DFT results

HISS predicts that one F atom replacing one O atom in amorphous In-Ga-Zn oxide (In:Ga:Zn atomic ratio 1:3:6) (at an O site originally bonded to Ga at 1.83 Å, Zn at 1.94 Å, Zn at 1.94 Å, Zn at 2.40 Å, Fermi level at the conduction band minimum, against ½F2 and ½O2) (remark: a learned potential made the glass; not checked against measurements; one site in one model) has a formation energy (charge +1) of -0.10 eV and a formation energy (charge -1) of 0.41 eV.
rev-vdW-DF2 predicts that SiH2Cl adsorbate on CoSi2(111), Si-terminated (remark: this method missed its lab check) has a formation energy (against SiH4(g), HCl(g) and H2(g)) of -1.74 eV.
r2SCAN meta-GGA gives V_O near the a-HfO2/a-In3GaZn2O8 interface (0.7 Å into the amorphous In3GaZn2O8 from interface 2, at a site bonded to 1 Hf + 3 In, Fermi level at the VBM of amorphous In3GaZn2O8, against O2 molecules) (remark: one site in one model; not converged with the cell's size; a lower structure may be missing; not checked against measurements) a formation energy (charge +2) of 0.58 eV.
RPBE//rev-vdW-DF2 predicts that HCO(ads) on the mixed Sc–Si termination of ScSi(010) (unit cell edges c < a < b) (remark: the same calculation in rev-vdW-DF2 missed its lab check; the program warned about an electronic state) has a formation energy (against CH4(g), H2O(g) and H2(g)) of 1.37 eV.
r2SCAN+rVV10//rev-vdW-DF2 predicts that atomic O adsorbed on Ru(0001) precovered with 15.7 Si per nm² (1.02 nm² cell) (remark: the same calculation in rev-vdW-DF2 missed its lab check on clean surfaces; the layer is metastable) has a formation energy (against H2O(g) and H2(g)) of -0.81 eV and a change in adsorption energy from the clean surface (positive if weaker) of -0.09 eV.
r2SCAN+rVV10//rev-vdW-DF2 predicts that SiBr3 adsorbed on Si/Ti-terminated C54-TiSi2(131) (axes a < b < c) (remark: the same calculation in rev-vdW-DF2 missed its lab check; some starts fell apart, so it may be short-lived) has a formation energy (against HBr(g), SiH4(g) and H2(g)) of -4.74 eV.
rev-vdW-DF2 gives CH2N(CH2)NH2 on the (111) surface of iridium (remark: this method missed its lab check) a formation energy (against CH4(g), NH3(g) and H2(g)) of 1.91 eV.
HISS gives one N atom replacing one O atom in amorphous In-Ga-Zn oxide (In:Ga:Zn atomic ratio 1:3:2) (at an O site originally bonded to Ga at 1.85 Å, In at 2.06 Å, In at 2.12 Å, Zn at 2.47 Å, Fermi level at the conduction band minimum, against ½N2 and ½O2) (remark: a learned potential made the glass; not checked against measurements, and a related check on crystals missed; one site in one model) a formation energy (charge +1) of 7.20 eV and a formation energy (charge -1) of 3.41 eV.
HSE06 hybrid DFT gives interstitial Cl in amorphous InGaZnO4 (cooled at 3 K/ps) (at a site where it rests at charge -1 as a chloride ion, with Cl bonded to Zn at 2.29 Å, Zn at 2.46 Å, Fermi level at the conduction band minimum, against ½Cl2) (remark: a learned potential made the glass; not checked against measurements; one site in one model) a formation energy (charge -1) of -0.95 eV.
r2SCAN+rVV10//rev-vdW-DF2 predicts that Al(Me-amd)(C2H5) on Al3Sc(111) terminated by both Al and Sc (Me-amd: N,N'-dimethylacetamidinate) (remark: the same calculation in rev-vdW-DF2 missed its lab check) has a formation energy (against Al(s), CH4(g), NH3(g) and H2(g)) of 4.16 eV.
rev-vdW-DF2 predicts that H adatom on Co/Si-terminated CoSi(100) (remark: this method missed its lab check) has a formation energy (against H2(g)) of -0.22 eV.
RPBE//rev-vdW-DF2 predicts that SiBrCl2 adsorbate on Mo5Si3(110), Si-terminated (remark: the same calculation in rev-vdW-DF2 missed its lab check) has a formation energy (against HCl(g), SiH4(g), HBr(g) and H2(g)) of -2.24 eV.
HSE06 hybrid DFT gives H interstitial in an amorphous Ga-Zn mixed oxide (Ga:Zn = 2:1 by moles of metal) (mean over 10 sites with 1 Ga + 1 Zn around the hydroxyl's O, Fermi level at the conduction band minimum, against ½H2) (remark: a learned potential made the glass; not checked against measurements) a formation energy (charge +1) of -0.13 eV.
RPBE//rev-vdW-DF2 gives adsorbed SiHI2 on the Ru/Si-terminated (110) surface of CsCl-type RuSi (remark: the same calculation in rev-vdW-DF2 missed its lab check) a formation energy (against HI(g), SiH4(g) and H2(g)) of -2.15 eV.
r2SCAN+rVV10//rev-vdW-DF2 predicts that CHC(O)CHCO on the (0001) surface of cobalt (remark: the same calculation in rev-vdW-DF2 missed its lab check) has a formation energy (against CH4(g), H2O(g) and H2(g)) of 6.47 eV.
r2SCAN+rVV10//rev-vdW-DF2 predicts that adsorbed CH3CH2CHC on Al/Rh-terminated RhAl(110) (remark: the same calculation in rev-vdW-DF2 missed its lab check) has a formation energy (against CH4(g) and H2(g)) of 4.01 eV.
optB88-vdW//rev-vdW-DF2 gives atomic Rh adsorbed on Rh(111) precovered with 11.9 O per nm² (1.01 nm² cell) (remark: the same calculation in rev-vdW-DF2 missed its lab check on clean surfaces) a formation energy (against Rh(s)) of 1.16 eV and a change in adsorption energy from the clean surface (positive if weaker) of -0.31 eV.
optB88-vdW//rev-vdW-DF2 gives COOH adsorbed on N/Ti-terminated TiN(100) (remark: the same calculation in rev-vdW-DF2 missed its lab check) a formation energy (against H2O(g), CH4(g) and H2(g)) of 1.16 eV.
HSE06 (relaxed in HSE06) gives Cl on O's site in amorphous In-Ga-Zn oxide (In:Ga:Zn = 3:2:1) (at an O site originally bonded to Ga at 1.88 Å, Zn at 1.98 Å, In at 2.36 Å, In at 2.58 Å, Fermi level at the conduction band minimum, against ½Cl2 and ½O2) (remark: a learned potential made the glass; not checked against measurements; one site in one model) a formation energy (charge +1) of 1.32 eV.
optB88-vdW//rev-vdW-DF2 predicts that SiFCH3 adsorbed on Si-terminated t-MoSi2(112) (remark: the same calculation in rev-vdW-DF2 missed its lab check) has a formation energy (against CH4(g), SiH4(g), HF(g) and H2(g)) of -1.60 eV.
optB88-vdW//rev-vdW-DF2 predicts that Cp adsorbed on Si-terminated ZrSi2(021) (axes c < a < b) (remark: the same calculation in rev-vdW-DF2 missed its lab check) has a formation energy (against CH4(g) and H2(g)) of 4.99 eV.
optB88-vdW//rev-vdW-DF2 gives Mo((CH3)3CNH)((CH3)3CN)(NH) adsorbed on Mo/N-terminated β-Mo2N(001) (remark: the same calculation in rev-vdW-DF2 missed its lab check) a formation energy (against Mo(s), CH4(g), NH3(g) and H2(g)) of 2.22 eV.
RPBE//rev-vdW-DF2 predicts that SiHI2 adsorbed on Si-terminated tetragonal WSi2(112) (remark: the same calculation in rev-vdW-DF2 missed its lab check; some starts fell apart, so it may be short-lived) has a formation energy (against HI(g), SiH4(g) and H2(g)) of -1.79 eV.
r2SCAN meta-GGA predicts that F on O's site in amorphous In-Ga oxide (In:Ga = 2:1) (at an O site originally bonded to Ga at 1.84 Å, In at 2.11 Å, In at 2.20 Å, Fermi level at the conduction band minimum, against ½F2 and ½O2) (remark: a learned potential made the glass; not checked against measurements; one site in one model) has a formation energy (charge +1) of -1.17 eV and a formation energy (charge -1) of 1.12 eV.
r2SCAN+rVV10//rev-vdW-DF2 gives CHCCHC adsorbed on Cu(111) (remark: the same calculation in rev-vdW-DF2 missed its lab check) a formation energy (against CH4(g) and H2(g)) of 7.73 eV.
RPBE//rev-vdW-DF2 predicts that SiBr adsorbed on Si-terminated TiSi(210) (axes b < c < a) (remark: the same calculation in rev-vdW-DF2 missed its lab check; some starts fell apart, so it may be short-lived) has a formation energy (against SiH4(g), HBr(g) and H2(g)) of -0.62 eV.
HSE06 hybrid DFT gives O interstitial in amorphous In-Ga-Zn-O (In:Ga:Zn = 4:2:3) (mean over sites, Fermi level at the conduction band minimum, against ½O2) (remark: a learned potential made the glass; not checked against measurements, and a related check on crystals missed) a formation energy (charge 0) of 0.91 eV and a formation energy (charge -2) of -0.65 eV.
r2SCAN+rVV10//rev-vdW-DF2 predicts that cyclo[CCHCHCHCH](ads) on HfN(100), Hf/N-terminated (remark: the same calculation in rev-vdW-DF2 missed its lab check; the program warned about an electronic state) has a formation energy (against CH4(g) and H2(g)) of 5.09 eV.
HSE06 hybrid DFT predicts that interstitial H near the interface of orthorhombic Hf0.5Zr0.5O2(100) on amorphous SiO2 (2.7 Å into the amorphous SiO2 from interface 2, bonded to 1 O at charge +1, bonded to 1 Si + 1 Zr at charge -1, Fermi level at the VBM of orthorhombic Hf0.5Zr0.5O2, against H2 molecules) (remark: one site in one model; its depth differs with its charge; not checked against measurements) has a formation energy (charge -1) of 4.61 eV.
optB88-vdW//rev-vdW-DF2 predicts that CH3C(CH3)N on the (321) surface of molybdenum (remark: the same calculation in rev-vdW-DF2 missed its lab check) has a formation energy (against CH4(g), NH3(g) and H2(g)) of 0.75 eV.
rev-vdW-DF2 gives CH3N(CH3)CHCH(CH3)O adsorbate on NiSi2(111), Si-terminated (remark: this method missed its lab check) a formation energy (against CH4(g), H2O(g), NH3(g) and H2(g)) of 3.52 eV.
DD-PBE0 gives nitrogen substituting for oxygen in amorphous indium gallium oxide with In:Ga = 3:1 (at an O site originally bonded to In at 2.14 Å, In at 2.19 Å, In at 2.28 Å, Fermi level at the conduction band minimum, against ½N2 and ½O2) (remark: a learned potential made the glass; not checked against measurements, and a related check on crystals missed; one site in one model) a formation energy (charge +1) of 5.10 eV and a formation energy (charge -1) of 3.90 eV.